DFT results

| compound | space group | case | method | remark | result |
|---|---|---|---|---|---|
| Zr₂Cr₃Ir | Cmcm | - | r2SCAN + SOC | - | orbital moments (spins along c, Zr) -0.017 μB; orbital moments (spins along c, Ir) 0.005 μB; orbital moments (spins along b, Zr) 0.002 μB; orbital moments (spins along b, Ir) -0.020 μB |
| Mg₃Pt₂AuGa₃ | P6̄2m | 197Au Mössbauer spectrum | r2SCAN | - | quadrupole splitting (Au) 2.56 mm/s; field gradient Vzz (Au) 24.1 ×10²¹ V/m²; field gradient's asymmetry (Au) 0.00 |
| RhPtAuIn | Pmmm | - | r2SCAN | - | quadrupole coupling size (Au) 133 MHz; highest NQR line (Au) 66.4 MHz |
| As₂TeSe₂ | C2/m | point defect V_Te | DD-RSH-CAM | further charges may be stable; From another starting structure this defect rearranged the whole cell, so a lower form exists, its energies are upper limits, and its levels may be wrong. But that is only a suspicion, since that run was in the first supercell, whose crystal had moved, and may have been on another site | transition level above valence band (+2/0) 0.47 eV; transition level below conduction band (+2/0) 0.43 eV |
| SrFe₂P₄ | I4/mmm | - | r2SCAN + SOC | - | magnetic anisotropy constant 0.056 MJ/m³; magnetic anisotropy energy 0.021 meV per magnetic atom |
| film of NbAs (001) on Ni₅Ge₃ (110) | - | - | r2SCAN+rVV10 | the work of separation and contact potential missed their lab checks | work of separation 2.14 J/m²; contact potential -0.24 eV |
| La₂Y₃Ir₂ | C2/m | 193Ir Mössbauer spectrum | r2SCAN | - | quadrupole splitting (Ir) -4.02 mm/s; field gradient Vzz (Ir) -23.7 ×10²¹ V/m²; field gradient's asymmetry (Ir) 0.80 |
| Ni5Pt6 | P2/m | - | r2SCAN + SOC | - | magnetic anisotropy constant 5.46 MJ/m³; magnetic anisotropy energy 1.0 meV per magnetic atom; magnetic anisotropy field 26 T; magnetic hardness parameter 5.01; bound on the energy product 54 kJ/m³ |
| Sb2SeS2 | R-3m | holes | r2SCAN + SOC | The undoped crystal's own electrons and holes change the coefficient by 10 μV/K or more up to 10¹⁸ per cm³ at 600 K and up to 10¹⁹ at 900 K, and the second set's often at heavier doping and lower temperature too. Those values, of which some even have their sign reversed, hang on the gap, and on giving electrons and holes the same relaxation time. r2SCAN usually makes a gap too narrow. HSE06 gives these bands a gap of 0.76 eV | Seebeck coefficient at 900 K (doping 1e+18 per cm³) -5 μV/K |
| SrLa2Sb2 | P4/mbm | - | r2SCAN+rVV10 | - | field gradient Vzz (Sr) 0.91 ×10²¹ V/m²; field gradient's asymmetry (Sr) 0.76; quadrupole coupling size (Sr) 6.73 MHz; highest NQR line (Sr) 1.07 MHz; field gradient's asymmetry (La) 0.59 |
| CH₁₀AlFN₂O₆P₂ | Cmcm | point defect S_F, equilibrated with the crystal's decomposition phases | r2SCAN+rVV10 with HSE06 band edges | - | formation energy with Fermi level at valence band top (charge +2) 0.08 eV |
| HgCdO₂ | R3̄m | point defect Hgᵢ | r2SCAN with HSE06 band edges | further charges may be stable | emission peak if radiative (hole capture at charge 0) 0.99 eV |
| YSc₂Au₂ | P4/mbm | 197Au Mössbauer spectrum | r2SCAN | - | quadrupole splitting (Au) 2.63 mm/s; field gradient Vzz (Au) 21.8 ×10²¹ V/m²; field gradient's asymmetry (Au) 0.94 |
| Ag₂GaBS₄ | I4̄ | - | r2SCAN | - | rms displacement along one axis at 0 K (Ag) 0.052 Å; rms displacement along one axis at 0 K (Ga) 0.043 Å; rms displacement along one axis at 0 K (B) 0.060 Å; rms displacement along one axis at 0 K (S) 0.050 Å |
| MnPt5Zn2 | I4/mmm | - | r2SCAN + SOC | - | magnetic anisotropy constant -1.08 MJ/m³; magnetic anisotropy energy -0.79 meV per magnetic atom |
| Tl₂CuHgBr₅ | Cmc2₁ | - | r2SCAN+rVV10 | - | quadrupole coupling size (Hg) 80.8 MHz; highest NQR line (Hg) 42.6 MHz |
| GaAl3P4 | P-43m | interstitial Al, in the growth that favours it most | r2SCAN with HSE06 band edges | further charges may be stable | formation energy with Fermi level in mid gap 2.79 eV |
| CaCu₂O₄ | I4₁/a | mobile holes (h⁺) | HSE06 + SOC | The holes are so heavy that they may hop rather than move in bands, which the calculation assumes | Seebeck coefficient at 900 K (doping 1e+18 per cm³) 890 μV/K; Seebeck coefficient at 900 K (doping 1e+19 per cm³) 691 μV/K; Seebeck coefficient at 900 K (doping 1e+20 per cm³) 493 μV/K; Seebeck coefficient at 900 K (doping 1e+21 per cm³) 294 μV/K |
| film of Cu₂S (100) on InSb (110) | - | - | r2SCAN+rVV10 with HSE06 band edges | this method missed its lab check | conduction offset (film less substrate) 0.57 eV |
| film of AlN (112̄0) on SrO (100) | - | - | r2SCAN+rVV10 with HSE06 band edges | - | valence offset (film less substrate) 2.24 eV; conduction offset (film less substrate) 3.11 eV |
| Hf₂Ir₂Au | P4/mbm | - | r2SCAN | - | quadrupole coupling size (Ir) 179 MHz; highest NQR line (Ir) 91.5 MHz; field gradient Vzz (Au) 27.1 ×10²¹ V/m²; field gradient's asymmetry (Au) 0.00; quadrupole coupling size (Au) 358 MHz; highest NQR line (Au) 179 MHz |
| ZrVPt₆ | P4/mmm | - | r2SCAN + SOC | - | magnetic anisotropy constant 0.31 MJ/m³; magnetic anisotropy energy 0.24 meV per magnetic atom |
| Ta₃W(PO₄)₆ | R3 | calculated at 300 K | r2SCAN+U | - | frequency below which heat is carried (90%) 126 cm-1 |
| Sr on InAlAs2(001) | - | - | r2SCAN | - | interface energy -2.90 J/m² |